ωB97M-V/SMD//B3LYP-D4 gives the Ga(OH)2(H2O)-PH2 + Cl2 reaction in water (Ga–P bond oxidation, cluster model of GaP) (reactants plus 3 explicit H2O, etchant conc. 1 M, multistep oxidative route) (remark: this method missed its lab check; includes the metal's uptake of water; the metal may hold too few waters) a complexation free energy at 25 °C (reactant complex minus separated reactants) of 4.7 kJ mol⁻¹, a Gibbs energy of the first intermediate relative to the separated reactants (with the bond whole and no new group other than water on the metal after the oxidant has split, 25 °C) of -201.7 kJ/mol, a Gibbs energy of the second intermediate relative to the separated reactants (with the bond whole and no new group other than water on the metal after the oxidant has split, 25 °C) of -222.2 kJ/mol, a Gibbs energy of the third intermediate relative to the separated reactants (with the bond whole and a new group other than water on the metal after the oxidant has split, 25 °C) of -234.5 kJ/mol, a ΔG_TS4 relative to the sum of the isolated reactants (Ga-P scission, T = 25 °C) of -228.2 kJ mol⁻¹ and a ΔG of the product complex vs. separated reactants (25 °C) of -339.5 kJ mol⁻¹.
r2SCAN-D4/SMD//B3LYP-D4 predicts that the aqueous cleavage of the Zn-O bond of Zn(OH)(H2O)2-OZn(OH)(H2O)2 (a cluster model of an oxide of In, Ga, Zn or Sn, such as IGZO or ITO) by water (helped by NH3) (reactants plus 3 explicit H2O, etchant conc. 1 M, hydrolysis route) (remark: this method missed its lab check; includes the metal's uptake of water; the metal may hold too few waters; forms with a further bridge, which can be much lower, were left out) has a complexation free energy at 25 °C (reactant complex minus separated reactants) of -25.3 kJ mol⁻¹, a free energy barrier to Zn–O bond breaking measured from the isolated reactants at 25 °C of 11.3 kJ mol⁻¹ and a ΔG of the product complex vs. separated reactants (25 °C) of -9.6 kJ mol⁻¹.
ωB97M-V/SMD//B3LYP-D4 predicts that the aqueous TiF3-OTi(OH)3 + H3PO4 reaction (Ti–O cleavage, TiO2 cluster model) (3 additional explicit waters, etchant concentration 1 mol/L, via initial coordination of the entering group to the metal) (remark: this method missed its lab check; includes the metal's uptake of water; the metal may hold too few waters; forms with a further bridge, which can be much lower, were left out) has a complexation free energy at 25 °C (reactant complex minus separated reactants) of -8.3 kJ mol⁻¹, a ΔG at 25 °C from the separated reactants to the first transition state (Ti–O bond formation with hydrogen transfer) of 4.0 kJ mol⁻¹, a Gibbs energy change at 25 °C from the separated reactants to the first intermediate (bond uncleaved, metal bearing a new group other than water) of -30.0 kJ mol⁻¹, a G_rel of the 2nd TS (H transfer, 25 °C, reference: reactants at infinite separation) of -17.0 kJ mol⁻¹, a free energy of intermediate 2, with the bond unbroken and a new non-aqua ligand on the metal centre, relative to the isolated reactants at 25 °C of -23.0 kJ mol⁻¹ and a ΔG(separated reactants → Ti-O cleavage TS3) at 25 °C of 7.2 kJ mol⁻¹.
LC-ωPBE-D3(BJ)/SMD//B3LYP-D4 gives H3PO4-assisted hydrolysis of the Si-Cl bond of Si(SiH3)3-Cl (cluster model of halogen-etched Si) in water (with 3 extra explicit water molecules and 1 M etchant, via an associative route) (remark: this method missed its lab check) a complexation free energy at 25 °C (reactant complex minus separated reactants) of 31.0 kJ mol⁻¹, a ΔG‡(TS1) vs. separated reactants (Si–O formation, 25 °C) of 39.8 kJ mol⁻¹, a Gibbs free energy of the intermediate (adduct) relative to the separated reactants at 25 °C of 37.7 kJ mol⁻¹, a Gibbs energy of the Si–Cl cleavage/H-transfer transition state TS2 at 25 °C relative to the reactants at infinite separation of 34.6 kJ mol⁻¹ and a ΔG of the product complex vs. separated reactants (25 °C) of 4.1 kJ mol⁻¹.
LC-ωPBE-D3(BJ)/SMD//B3LYP-D4 gives the aqueous cleavage of the Ge-H bond of GeH(SiH3)2-H (a cluster model of SiGe) by OH⁻ (3 further explicit waters, etchant at 1 mol/L, direct path with no adduct) (remark: this method missed its lab check) a complexation free energy at 25 °C (reactant complex minus separated reactants) of 34.9 kJ mol⁻¹, a ΔG_TS relative to the free reactants at 25 °C (Ge–O formed, Ge–H broken, H transferred) of 129.9 kJ mol⁻¹ and a ΔG of the product complex vs. separated reactants (25 °C) of 28.1 kJ mol⁻¹.
r2SCAN-D4/SMD//B3LYP-D4 gives the aqueous oxidation of the Si-Si bond of SiHF2-SiH3 (a cluster model of silicon) by HO2⁻ (3 further explicit waters, etchant at 1 mol/L, multistep oxidation) (remark: this method missed its lab check) a complexation free energy at 25 °C (reactant complex minus separated reactants) of 18.5 kJ mol⁻¹, a Gibbs free energy of the first intermediate (adduct) relative to the separated reactants at 25 °C of 3.1 kJ mol⁻¹, a Gibbs energy of the second transition state relative to the separated reactants (Si-O forms and Si-O breaks, 25 °C) of 22.2 kJ/mol, a Gibbs energy of the second intermediate relative to the separated reactants (with the bond whole, 25 °C) of 5.6 kJ/mol, a relative Gibbs energy of intermediate 3 (adduct, 25 °C, separated reactants = 0) of -52.9 kJ mol⁻¹ and a Gibbs energy of the fourth transition state relative to the separated reactants (Si-O forms, Si-Si breaks and O-O breaks, 25 °C) of -49.1 kJ/mol.
ωB97M-V/SMD//B3LYP-D4 gives aqueous Si-O scission with the HF/H3O⁺ pair as the etchant (Si(OSiH3)3-OSiH3 cluster for SiO2) (microsolvated by 3 additional H2O, c(preassociated etchant) = 1 mol/L, associative path) (remark: this method missed its lab check) a complexation free energy at 25 °C (reactant complex minus separated reactants) of 40.3 kJ mol⁻¹, a Gibbs activation energy ΔG‡ of TS1 measured from the separate reactants (2 H transfers with formation of the Si-F bond, 25 °C) of 74.0 kJ mol⁻¹, a Gibbs free energy of the first intermediate (adduct) relative to the separated reactants at 25 °C of 68.5 kJ mol⁻¹, a Gibbs free energy of the second intermediate (adduct) relative to the separated reactants at 25 °C of 56.7 kJ mol⁻¹ and a ΔG of the product complex vs. separated reactants (25 °C) of 27.7 kJ mol⁻¹.
r2SCAN-D4/SMD//B3LYP-D4 gives the Si-Si oxidation step for Si in HCl/H2O2/H2O solution (cluster model: Si(OH)3-SiH3) (3 additional explicit water molecules, 1 M preassociated etchant, stepwise oxidation) (remark: this method missed its lab check) a complexation free energy at 25 °C (reactant complex minus separated reactants) of 1.7 kJ mol⁻¹, a ΔG‡(TS1) vs. separated reactants (Si–O formation, 25 °C) of 58.2 kJ mol⁻¹, a Gibbs free energy of the first intermediate (adduct) relative to the separated reactants at 25 °C of 48.2 kJ mol⁻¹, a G_rel of the 2nd TS (H transfer, 25 °C, reference: reactants at infinite separation) of 47.6 kJ mol⁻¹, a Gibbs free energy of the second intermediate (adduct) relative to the separated reactants at 25 °C of 44.7 kJ mol⁻¹ and a Gibbs energy of the third transition state relative to the separated reactants (Si-O forms, Si-Si breaks, O-O breaks and H transfer, 25 °C) of 45.1 kJ/mol.
ωB97M-V/SMD//B3LYP-D4 gives aqueous Si-Cl bond hydrolysis in the halogen-etched Si model cluster Si(SiH3)3-Cl (associative route in pure H₂O, 3 explicit waters in addition to the reactants) (remark: this method missed its lab check) a complexation free energy at 25 °C (reactant complex minus separated reactants) of 19.3 kJ mol⁻¹, a Gibbs free energy of the intermediate (adduct) relative to the separated reactants at 25 °C of 19.6 kJ mol⁻¹, a Gibbs energy of the Si–Cl cleavage/H-transfer transition state TS2 at 25 °C relative to the reactants at infinite separation of 24.9 kJ mol⁻¹ and a ΔG of the product complex vs. separated reactants (25 °C) of 11.9 kJ mol⁻¹.
LC-ωPBE-D3(BJ)/SMD//B3LYP-D4 gives the aqueous cleavage of the Si-Si bond of SiH3-SiH3 (a cluster model of silicon) by water (helped by H3PO4) (reactants plus 3 explicit H2O, etchant conc. 1 M, direct non-adduct route) (remark: this method missed its lab check) a complexation free energy at 25 °C (reactant complex minus separated reactants) of 24.7 kJ mol⁻¹, a Gibbs free energy of TS1 (Si–O formation, Si–Si cleavage and H transfer) relative to the separated reactants at 25 °C of 153.6 kJ mol⁻¹, a relative free energy of the post-cleavage intermediate carrying a new group on its center (25 °C, sum of isolated reactants set to zero) of 139.0 kJ mol⁻¹, a G_rel of the 2nd TS (3 H transfers, T = 25 °C, zero at isolated reactants) of 150.6 kJ mol⁻¹ and a ΔG of the product complex vs. separated reactants (25 °C) of -40.2 kJ mol⁻¹.
PBE0-D3(BJ)/SMD//B3LYP-D4 predicts that Si-Si scission by HF2⁻(aq) (Si model cluster: Si(OH)3-SiH3) (1 further explicit water, etchant at 1 mol/L, associative path) (remark: this method missed its lab check; with so few waters the separated reactants lie too high, so the etchant seems too reactive) has a complexation free energy at 25 °C (reactant complex minus separated reactants) of 2.5 kJ mol⁻¹, a ΔG‡(TS1) vs. separated reactants (Si–F formation, 25 °C) of 47.3 kJ mol⁻¹, a Gibbs free energy of the intermediate (adduct) relative to the separated reactants at 25 °C of 27.5 kJ mol⁻¹, a Gibbs free energy change from the separate reactants to transition state 2 (Si–Si bond rupture with 3 H transfers) at 25 °C of 55.2 kJ mol⁻¹ and a ΔG of the product complex vs. separated reactants (25 °C) of -89.0 kJ mol⁻¹.
PBE0-D3(BJ)/SMD//B3LYP-D4 predicts that the cleavage of the Si–O bond in Si(CH3)3-OSi(OH)3 (a model cluster for a silylated oxide or low-k dielectric) by aqueous NH2O⁻ (with 3 extra explicit water molecules and 1 M etchant, via an associative route) (remark: this method missed its lab check) has a complexation free energy at 25 °C (reactant complex minus separated reactants) of -28.3 kJ mol⁻¹, a ΔG‡(TS1) vs. separated reactants (Si–O formation, 25 °C) of 74.0 kJ mol⁻¹, a Gibbs free energy of the intermediate (adduct) relative to the separated reactants at 25 °C of 52.2 kJ mol⁻¹, a relative free energy of TS2 at 25 °C (Si-O cleavage, separated reactants taken as zero) of 68.9 kJ mol⁻¹ and a ΔG of the product complex vs. separated reactants (25 °C) of 10.8 kJ mol⁻¹.